Crystal, Space group, Case, Method, Result
Mg5ZnGe3O12, P1, -, rigid-ion Morse (force field), G_H 28.11 GPa; Young's modulus E in the Hill approximation 77.58 GPa; highest phonon frequency at q = 0 for the cell used in the calculation 880.0 cm⁻¹; alloy formation enthalpy from the R3̄ parent compounds Zn₂GeO₄ and Mg₂GeO₄ 0.039 meV atom⁻¹; Voigt-Reuss-Hill Poisson ratio ν_VRH 0.380; longitudinal sound speed in the polycrystalline material 6.447 km s⁻¹
Zn₂AuPt₃(110), "P4/mmm, tetragonal", 4.0 Å film, HSE06, E_vac − E_F 5.09 eV